Calculated properties

HSE06 on r²SCAN geometries run on Si3N4 (P63/m), β-Si3N4-type structure, in uniaxial strain normal to (11-20), lateral lattice held (remark: on a coarse k-mesh that may miss the band edges) finished: band gap at the r2SCAN maximum stress = 2.62 eV
HSE06 on r²SCAN geometries run on a-InGaZnO (In:Ga:Zn = 5:1:3), O atom (bonded to 1 In and 2 Ga; 3.40 Å from the defect) at interstitial H (charge -1; as a hydroxyl; nearest metals Zn at 2.5 Å, Zn at 2.6 Å, Zn at 2.6 Å, In at 2.9 Å and In at 2.9 Å) (remark: such values missed their lab check; a learned potential made the glass; metals trap two of the electrons, and in HSE06 such forms are almost never as stable as charge +1; includes a lasting rearrangement of the glass) finished: ¹⁷O C_Q = 5.13 MHz
HISS run on nitrogen substituting for oxygen in amorphous indium gallium zinc oxide (In:Ga:Zn = 3:2:1), O site, originally CN = 4 with r(O–Ga) = 1.98, 2.11 Å and r(O–In) = 2.12, 2.19 Å, EC − EF = 0, w.r.t. ½N2 and ½O2 (remark: a learned potential made the glass; not checked against measurements, and a related check on crystals missed; one site in one model) finished: defect formation energy, q = +1 = 6.62 eV, defect formation energy, q = -1 = 3.61 eV
r²SCAN+rVV10 run on Ti(C5Me5)(OMe)3 adsorbed on bare Cu(111), undissociated, 0.67 molecules/nm² finished: surface distortion energy = 0.13 eV, adsorbate strain energy (distortion/interaction analysis) = 0.28 eV, interaction energy of adsorbate and substrate frozen in their adsorbed geometries = -1.93 eV, nonlocal dispersion contribution to the adsorption energy = -0.98 eV